(110) ordered Sn$_{0.25}$Ge$_{0.75}$ surface (space group Pmm2, no. 25), 3.5 Å slab, dangling bonds saturated with H by r2SCAN => ionization potential 5.94 eV
(100) perovskite LuGaO$_3$ surface, 11.0-Å-thick slab by LDA => ionization potential 6.58 eV
(010) KBr$_3$ surface (space group P$\bar{1}$, no. 2), 12.3-Å-thick slab by HSE12 => ionization potential 6.60 eV
Rb$_2$MgHF$_3$, slab cut parallel to the (100) plane, film thickness ca. 10 Å, Miller indices {100} in the underlying tetragonal lattice, Cs substitution at the outermost Rb positions by WC => ionization potential 4.00 eV